DFT results

Compound; Space group; Case; Functional; Remark; ω_max(Γ) [1/cm]
tetragonal Sc2MnAuC; P4/mmm; under an applied pressure of 6 GPa; HSE06; "not the ground state; without LO-TO splitting"; 687
trigonal ordered ReS1.25Se0.75; P3m1; -; HSE06+D3(BJ); without LO-TO splitting; 389
sinoite (disilicon dinitride oxide); -; biaxially strained by +1.6% in the (100) plane; PBEsol; without LO-TO splitting; 1059
rhombohedral BaAu; R-3m; -; HSE06; without LO-TO splitting; 104
CaPt2Ge2; I4/mmm; -; PBEsol; without LO-TO splitting; 249
InAl2P2As; P3m1; -; PBEsol; without LO-TO splitting; 417
Mg2CoZn2Cd; C2/m; -; PET-OMat-S (machine-learned potential); without LO-TO splitting; 277
CuAu-ordered Ga0.5Al0.5N; P-4m2; -; PBEsol; without LO-TO splitting; 687
trigonal Ru2AlSi2; P-3m1; fixed Co2AlSi2 cell; r2SCAN; without LO-TO splitting; 550
orthorhombic RaAu2F6; Immm; -; r2SCAN; without LO-TO splitting; 524
rhombohedral ordered Sn0.375Si0.625; R3m; under an applied pressure of 4 GPa; PBEsol; without LO-TO splitting; 480
trigonal ordered TiMoSe2.5Te1.5; P3m1; biaxially strained by +2% in the (0001) plane; rVV10; without LO-TO splitting; 299
cubic Rh2ZnAl; Fm-3m; under uniaxial strain of +2% in the [001] direction, other dimensions fixed; r2SCAN; without LO-TO splitting; 293
V9Ti2Re; Cmmm; +2% biaxial strain in the (010) plane; r2SCAN; without LO-TO splitting; 268
tetragonal AgCuZnSiS4; I-4; -; HSE06; without LO-TO splitting; 511
RbLiI2O6; Pm; -; PBEsol; without LO-TO splitting; 785